We ran r2SCAN+U on Cl2Ni2O3Te in P21/m, No. 11 and found that its compression modulus is 52 GPa.
When cubic zirconium oxysulfide is calculated with r²SCAN, the compression modulus is 143 GPa.
We ran r²SCAN on the (001) surface of Ga4Mg4Sm3 in Immm, No. 71 and found that its surface formation energy is 1.11 J/m².
When La3SbO in Pm-3m is calculated with the bands' velocities (r2SCAN, with PBEsol's spin-orbit correction), the Drude plasma energy at the r2SCAN level, with any correction for the spin-orbit interaction is 5.24 eV.